First-principles data

- rhombohedral Al4 Ca1 Ge2 Ni1 (space group R3̄m, no. 166): r²SCAN heat of formation -0.47 eV atom⁻¹
- tetragonal Al2 Cu1 P1 Se2 (space group I4̄m2, no. 119): HSE (remark: doubtful: it includes the strain energy of another functional's geometry) heat of formation -0.78 eV atom⁻¹
- C6H9N3Se2 (space group P21): optB88-vdW (remark: doubtful: it includes the strain energy of another functional's geometry) heat of formation -0.01 eV atom⁻¹
- orthorhombic Al1 La2 Si2 (space group Immm, no. 71): HSE heat of formation -0.72 eV atom⁻¹
- monoclinic F5 Pb1 Sb1 (space group Cc, no. 9): rev-vdW-DF2 heat of formation -2.41 eV atom⁻¹
- trigonal Al3 Co1 Ni2 (space group P3m1, no. 156): r2SCAN+rVV10 heat of formation -0.18 eV atom⁻¹
- orthorhombic Ag3 Cl2 S1 (space group Immm, no. 71): vdW-DF-cx heat of formation -0.40 eV atom⁻¹
- monoclinic Ga6 Mn1 Zn6 (space group C2/m, no. 12): GGA-PBEsol heat of formation 0.01 eV atom⁻¹
- trigonal ordered Rb₀.₅K₀.₅PbBi (space group P3m1, no. 156): r²SCAN heat of formation -0.37 eV atom⁻¹
- Pb5Se4Te (space group Immm): MS1 (remark: doubtful: it includes the strain energy of another functional's geometry) heat of formation -0.47 eV atom⁻¹
- tetragonal Cu5 In4 (space group I4/mmm, no. 139): r²SCAN heat of formation 0.10 eV atom⁻¹
- monoclinic Cr2 Fe3 Ni4 (space group C2/m, no. 12): SevenNet-l3i5 (machine-learned potential) heat of formation -0.04 eV atom⁻¹